Computed values

Formula	Symmetry	Theory	Remark	Position of the strongest IR band [cm-1]
tetragonal CdCl₂Cs₂I₂	I4/mmm	r2SCAN+rVV10	with a line 88% as strong at 109 cm⁻¹	188
rhombohedral AsCaFGa	R3̄m	r²SCAN	with a line 87% as strong at 220 cm⁻¹	310
orthorhombic ordered Rb₁.₅K₀.₅PdO₂	Pmm2	r²SCAN	with a line 90% as strong at 432 cm⁻¹	446